{"formula": "Nb3TaGa4O16", "sg": "C2, monoclinic", "case": "-1.2% uniaxial strain along [001]", "xc": "HSE06 hybrid DFT", "cell volume per atom [Å³ per atom]": 10.5}
{"formula": "VTi4N4", "sg": "I4/m, tetragonal", "xc": "r2SCAN+rVV10", "cell volume per atom [Å³ per atom]": 10.1}
{"formula": "Nb5V4", "sg": "I4/mmm, tetragonal", "xc": "PET-OMat-S (machine-learned potential)", "cell volume per atom [Å³ per atom]": 16.2}
{"formula": "HfTiO4", "sg": "Cmmm", "xc": "TM", "cell volume per atom [Å³ per atom]": 11.5}